Simulation summary

Calculations on Zr2Ta2Rh (I4/mmm) with DFT-HSE06 (remark: doubtful: it includes the strain energy of another functional's geometry) yield a formation energy per atom of -0.4 eV atom⁻¹.
With DFT-r2SCAN, we obtain for the (11-20) surface of RuRh2 (P-3m1) (6.7 Å film) a computed Eg of 0.0 eV.
With DFT-r2SCAN, we obtain for F substituting for O (6-fold site) in Ca6TaO8 (I4/mmm) (1 in 16) a substitution energy E_sub of 1.7 eV.
Calculations on a neutral native cadmium interstitial in monoclinic CdHgTe8Zn6 (Cm, no. 8) (32-atom cell) with DFT-r2SCAN yield a computed widest DOS gap near the Fermi level EF of 0.914 eV and a computed electronic gap between occupied and empty levels of 0.914 eV.
Calculations on monoclinic Al2Nb2TaW3 (C2, no. 5) with DFT-PBEsol yield a mean atomic volume of 16 Å^3/atom.
Calculations on gold substituting for nickel in L12 GeNi3 (16.7% Au) with PBEsol+DMFT yield a largest paramagnetic-state d-shell local moment at long times of 0.067 μB and an instantaneous d-shell moment (maximum over sites) of 1.009 μB.
With DFT-r2SCAN, we obtain for orthorhombic Cu2LaP2 (Fmmm, no. 69) a mean atomic volume of 17 Å^3/atom.
Calculations on the hexagonal Ni3Sc2Zn (10-10) surface (P6_3/mmc, no. 194) (8.6 Å film) with DFT-HSE06 (remark: doubtful: it includes the strain energy of another functional's geometry) yield a surface energy of 1.8 J/m².
With AM05, we obtain for tetragonal Ni8PbSn3Yb4 (P4/mmm, no. 123) (remark: doubtful: it includes the strain energy of another functional's geometry) a formation energy per atom of -0.2 eV atom⁻¹.
Calculations on the trigonal BaFeO6Te (11-20) surface (P312, no. 149) (10.2 Å film) with HISS yield a magnetization M of 0.4 μ_B/atom.
With PBEsol+DMFT, we obtain for tetragonal CrB (I41/amd) a largest paramagnetic-state d-shell local moment at long times of 0.164 μB, an instantaneous d-shell moment (maximum over sites) of 1.862 μB and a quasiparticle mass enhancement factor m*/mb of 1.233.
With DFT-HSE06, we obtain for Y substituting for Sn in alpha-PbO2-type SnO2 (Pbcn) (1 in 8) a substitution energy E_sub of -2.1 eV.
Calculations on bismuth substituting for tellurium (site 1 of 3) in monoclinic SeSr6Te5 (C2/m, no. 12) (1 in 15) with AM05 (remark: doubtful: it includes the strain energy of another functional's geometry) yield a substitution energy E_sub of 2.7 eV.
With DFT-HSE06, we obtain for neutral carbon at an interstitial site in trigonal B2CaPt6 (P-31m, no. 162) (27-atom cell, from the pure elements) (remark: doubtful: it includes the strain energy of another functional's geometry) a defect formation energy of 2.2 eV.
With OFR2, we obtain for trigonal N6NbTi2Zr3 (P3m1, no. 156) (remark: doubtful: it includes the strain energy of another functional's geometry) a formation energy per atom of -1.8 eV atom⁻¹.
Calculations on trigonal Bi4InTe7 (P-3m1, no. 164) with WC yield a N(E) within ~0.4 eV of EF of 0.224 states/eV per atom.